optB86b-vdW predicts that Sr2LaTaAs4 (C2/m, monoclinic) has a calculated band-gap energy of 0.00 eV.
GFN1-xTB (tight binding) predicts that NaCdC12 (P6/mmm, hexagonal) has a C33 of 29.83 GPa and a C44 of 2.02 GPa.
rSCAN gives GaBNP (P3m1) an average volume per atom of 11.9 Å3/atom.
DFT-PBEsol gives L12 Pt3Pb (Pm-3m, cubic) a C44 of 64.26 GPa, a ν (Hill average) of 0.384, a longitudinal wave velocity of the polycrystalline aggregate of 3.747 km/s, a speed of sound (shear waves, polycrystal) of 1.626 km/s and an elastic Debye temperature θ_D of 213.4 K.
DFT-r2SCAN gives CaCoBO4 (Ccc2) a calculated gap between occupied and unoccupied bands at the sampled k-points (may overestimate the band gap, reported as 0 below 0.1 eV) of 0.58 eV.
When KTaO3 (Pm-3m) is measured, the electron mass is 0.69 m_e (perovskite). DFT-PBE gives perovskite KTaO3 an electron band mass of 0.41 m0.
r2SCAN+rVV10 gives an atomically thin sheet of CdTeMoO6 (+3% in-plane uniaxial strain perpendicular to the shortest lattice vector) an E_strain of 1.587 meV per atom and a 2D uniaxial stress σ (positive in tension) of 1.595 N/m.
DFT-PBE gives ZnPdO2 (Pmna, orthorhombic) ((010) biaxial strain, ε = +1%) a hole eff. mass (directional harmonic avg.) of 1.220 m0, an E_strain of 1.283 meV per atom and a direction-averaged in-plane stress σ_ip (positive for tension) of 1.657 GPa.